Simulation summary

| formula | symmetry | case | theory | remark | result |
|---|---|---|---|---|---|
| InGaZnO₄ (amorphous, low density, 5.53 g/cm³) | - | H atom (neighbours In at 1.81 Å (which has 4 O), Zn at 1.88 Å (3 O); nearest O at 2.62 and 2.70 Å) at an O vacancy holding two H (charge 0; as two H on metals; the missing O was bonded to 2 In and 2 Zn; nearest metals In at 2.0 Å, Zn at 2.2 Å, In at 2.3 Å, Zn at 2.5 Å and Zn at 3.5 Å) | HSE06 on r2SCAN geometries | such values missed their lab check, which had only other elements; a learned potential made the glass | ²H QCC (C_Q) 0.054 MHz; asymmetry parameter η of the electric field gradient tensor 0.20 |
| sixth transition state in the aqueous cleavage of the Si-N bond of Si(NH2)2F-NHSiH3 (a cluster model of silicon nitride) by HF with acetic acid | - | 3 further explicit waters, etchant at 1 mol/L, its parts already together, associative path; at this point: Si-N breaks | ωB97M-V/SMD//B3LYP-D4 | - | Si-N WBO (bond to leaving group) 0.07; intrinsic atomic orbital (IAO) charge on the Si center 1.94 e; IAO atomic charge on the departing N atom -1.02 e |
| β-Si3N4 | P63/m | Mn on Si's site, net spin 3 μB at charge 0 and 4 μB at charge -1 | DD-r2SCAN | - | (0/-1) charge transition level above the VBM 1.78 eV; (0/-1) charge transition level below the CBM 5.18 eV |
| reactant complex (RC) for the ligand-exchange reaction BCl₃ + SiH₃N(CH₃)₂ → BCl₂N(CH₃)₂ + SiH₃Cl in the gas phase | - | singlet | r2SCAN-D4//ωB97X-D3(BJ) | not checked against measurements | enthalpy relative to the separated reactants at 298 K -94.3 kJ mol⁻¹ |
| hexagonal La₂O₃ | P3̄m1, no. 164 | N atom occupying an O lattice site complexed with a La vacancy, charge +1, spin 1/2, on the O site with 4 La at a mean 2.39 Å, about C1 symmetry, nucleus: La with 7 O at 2.35 to 2.61 Å and 1 N at 2.96 Å, 2.96 Å from the atom with the most spin | HSE06 | the isotropic part lacks core polarization | smallest-magnitude principal value of the ¹³⁹La hyperfine tensor 22.4 MHz; middle eigenvalue of the ¹³⁹La hyperfine interaction tensor (ordered by absolute value) 24.9 MHz; largest-magnitude principal value of the HFC tensor A(¹³⁹La) 28.8 MHz |
| amorphous In-Zn oxide (In:Zn = 1:1) | - | O atom (neighbours In at 2.15 Å (which has 5 O), In at 2.21 Å (6 O), In at 2.26 Å (6 O), In at 2.45 Å (5 O)), defect-free, quenched sample 2, 1 eV broadening, energy scale calibrated to ZnO's measured peak | r2SCAN with half a core hole | not checked against measurements; a learned potential made the glass | O K-edge XAS peak cross-section (1st of 2 peaks) 1.03 Mb; cross section at the 2nd of 2 maxima in the O K-edge NEXAFS 1.13 Mb |
| In-Ga-Zn oxide (amorphous, 4:2:3 metal atomic ratio) | - | nearest metal to an H on metal at an O vacancy holding two H (charge 0) | r2SCAN ΔSCF | not checked against measurements; a learned potential made the glass | average In 3d binding energy shift for 8 sites occupied by In, with respect to the In average in the defect-free film -0.02 eV; minimum In 3d core-level shift (CLS) across 8 In sites, referenced to the mean In binding energy in the defect-free film -0.28 eV; E_b(In 3d, highest of 8 In sites) − E_b(In 3d, defect-free film mean) 0.13 eV; 1σ width of the In 3d core-level shift (CLS) distribution for the 8 sites where that species is In 0.13 eV |
| amorphous HfO₂ with 6.7 OH per 100 Å² of surface | - | reaction HfCl4 → HfCl3* + Cl* at a full inhibitor layer of 3-hexyne (bound by hexyne + H* → C6H11*; 2.5 per nm²), 1.19 nm² cell | r2SCAN+rVV10 | includes a rearrangement of the surface; one patch of a glass that a learned potential made | reacting Hf–O bond distance at the saddle point 2.90 Å; shorter reacting Cl-Hf distance at the transition state 2.40 Å; max of the two reacting Cl-Hf distances at the TS 3.72 Å |
| Heusler ScCu₂In | - | r2SCAN structure | PBEsol | - | Fermi velocity averaged over the Fermi surface 6.47 ×10⁵ m/s |
| two-atom system of uncharged C and Ca in free space | - | lowest electronic state found, relative to the separate atoms | scalar-relativistic CCSD(T) | not checked against measurements | interaction potential at an internuclear distance of 0.35 Å 813.3 eV; interaction potential at an internuclear distance of 0.4 Å 587.0 eV; interaction potential at an internuclear distance of 0.45 Å 438.9 eV; interaction potential at an internuclear distance of 0.5 Å 336.6 eV; interaction potential at an internuclear distance of 0.6 Å 201.8 eV; interaction potential at an internuclear distance of 0.7 Å 117.8 eV |
| the gas-phase reaction MoCl5 → MoCl4 + Cl | - | - | r2SCAN-D4//PBE0-D3(BJ) | - | heat of reaction, ΔH, at 298 K 204.3 kJ mol⁻¹ |
| bare ZrN(100) | - | etch step CCl4(g) → CCl3 (on 2 Zr) + Cl (on 1 Zr), where the CCl3 is held only through its Cl, with no bond from its C to the surface (CCl4 breaking its C-Cl bond), 1.36 nm² cell | rev-vdW-DF2//r2SCAN+rVV10 | not checked against measurements; a far lower form of the product probably exists; its electronic state is in doubt | energy change from the separated reactants to the product -3.84 eV |
| B19 MgCd | - | r2SCAN structure, axes b < a < c | HSE06 + Boltzmann transport with a constant mean free path | the same calculation in r2SCAN missed its lab check | ordinary R_H at 295 K (H ∥ a, low-field limit, negative if electron-like) 2.35 ×10⁻¹⁰ m³/C; 295 K ordinary Hall coeff. (low field, B along b, − for electrons, + for holes) 0.781 ×10⁻¹⁰ m³/C; 295 K low-field ordinary Hall coefficient (B along c, electrons negative, holes positive) 2.42 ×10⁻¹⁰ m³/C; orientation-averaged normal Hall coefficient at 295 K (low field, negative for n-type conduction) 1.85 ×10⁻¹⁰ m³/C |
| bare W(110) | - | reaction C6H18NSi2* + H2O → SiMe3(NHSiMe3) + OH* at a full inhibitor layer of hexamethyldisilazane (bound by SiMe3(NHSiMe3) → Si2C6H18N* + ½ H2; 2.0 per nm²), 1.48 nm² cell | RPBE//r2SCAN+rVV10 | r2SCAN+rVV10 missed its lab check on layers' densities and losses; a higher saddle may lie on the way; some of the layer's molecules broke further as it was packed | energy of the transition state with respect to the separated reactants -0.15 eV |
| GaAl₇N₈ | Cm, no. 8 | P atom occupying an Al lattice site, an ordered alloy, on the 4b site with 4 N neighbours at a mean 1.89 Å, in the growth that favours it most, with chemical potentials relative to the elements of -0.78 eV for P and -2.23 eV for Al | r2SCAN with HSE06 band edges | not checked against measurements | defect formation energy at the valence band maximum (q = +2) -3.45 eV; defect formation energy at the valence band maximum (q = 0) 4.57 eV; defect formation energy at the valence band maximum (q = -1) 9.38 eV; defect formation energy at the valence band maximum (q = -2) 14.09 eV; defect formation energy at mid-gap 1.78 eV |
| a-Al₂O₃ functionalized with OH at 7.2 groups/nm² | - | Cl atom (bonded to Sn; Cl-Sn 2.34 Å; one of 2 alike) of intact adsorbed SnCl4, coverage 0.90 per nm² | r2SCAN on r2SCAN+rVV10 geometries | one small patch, and a learned potential made the glass; the surface is metastable, as it has a lower form | Bader effective charge of chlorine in the ground state -0.57 e; q_Bader(Cl) with the core hole (hole charge included) 0.12 e; gain in QTAIM electron population of the adsorbate due to the core hole (exaggerates the charge transfer) 0.14; initial-state ΔBE(Cl 2p3/2) range across like atoms (max − min) 0.28 eV |
| bixbyite Y₂O₃ | - | interstitial As atom, in the lowest form on its migration path | HSE06 | a rival form or path lies close; not checked against measurements | lowest principal value of the elastic dipole tensor for q = -1, E_F = E_VBM (positive = expansive) 20.0 eV; middle principal elastic dipole moment at charge -1, Fermi level at VBM (sign convention: positive expands the crystal) 23.2 eV; largest elastic dipole eigenvalue at charge -1, Fermi energy at the valence-band maximum (positive if the lattice expands) 28.8 eV |
| amorphous SiO₂ with 4.1 OH per 100 Å² of surface | - | HfI4 adsorbed on a full inhibitor layer of (dimethylamino)trimethylsilane (bound by SiMe3(NMe2) + H* → SiC3H9* + C2H7N; 2.8 per nm²), 1.45 nm² cell, gas at 10 Pa | transition-state theory on HSE06-D3(BJ)//r2SCAN+rVV10 | not checked against measurements; one patch of a glass that a learned potential made; the slab has a lower form; with estimated vibrations | base-10 logarithm of the equilibrium fractional coverage of the intact adsorbate at 250 °C, without reactions -8.5 |
| gaseous Al(iPr-guan)2Cl | - | from the crystal with space group P21/c, 4 formula units per primitive cell | rev-vdW-DF2 | - | net dipole moment 5.18 D; mean bond length ⟨d(Al–Cl)⟩ 2.195 Å; mean bond length ⟨d(Al–N)⟩ 1.980 Å |
| one Pt atom on free-standing monolayer h-BN with a four-atom hole (one N and its three neighbours) whose 6 rim atoms each carry one H | - | - | RPBE on r2SCAN+rVV10 geometries | the same calculation in r2SCAN+rVV10 missed its lab check | E_bind at the most favourable binding site, free-atom reference, positive when bound 1.30 eV; penetration transition-state energy vs. free atom -0.10 eV; relative energy of the deepest site (zero: adatom on pristine sheet) -0.27 eV; energy at the through-sheet saddle point with respect to an adatom on the defect-free sheet 0.93 eV |
| wurtzite AlN | P63mc | C on N's site next to a vacancy of N, charge -1, spin 1/2, about Cs symmetry, nucleus: N with 4 Al at 1.87 to 1.89 Å, 4.49 Å from the atom with the most spin | HSE06 | - | ¹⁴N isotropic hyperfine coupling constant 25.0 MHz; b(¹⁴N) in A∥ = a + 2b 2.44 MHz; ¹⁴N quadrupole coupling constant e²qQ/h -0.09 MHz; Voronoi spin population of the atom 0.056 electrons; s-projected spin magnetization within the atom's PAW sphere 0.008 electrons; p-projected spin magnetization within the atom's PAW sphere 0.030 electrons |
| bare Mo(110) surface | - | ordered monolayer of the carboxylic acid C5H10O2 (R-COOH → RCOO* + ½ H2, R = butyl), 4.77 molecules per nm², 1 per cell | rev-vdW-DF2 | a carboxylate has bent over, and binds through its carbon too | n(gauche) for the tail bonds 0 per cell; mean number of surface anchoring bonds 6 per molecule; bond length ⟨r(O_mol–Mo_surf)⟩ 2.17 Å; bond length ⟨r(C_mol–Mo_surf)⟩ 2.45 Å |
| BCl⁻ + AsH₃⁺ ion-pair channel of gas-phase BCl(AsH₃) under electron impact | - | - | PBE0-D3(BJ)//ωB97X-D3(BJ) | not checked against measurements; the neutral has a lower form | thermodynamic threshold (T = 0 K) 9.67 eV |
| dissociation of adsorbed Ru(cyclo[CH₂CHCHCHCHCH])(C₆H₆) into Ru(C₆H₆)* and cyclo[CH₂CHCHCHCHCH]* on Ru(101̄1) | - | - | RPBE//rev-vdW-DF2 | this method puts whole depositions too far uphill | reaction energy with each species adsorbed separately -0.01 eV |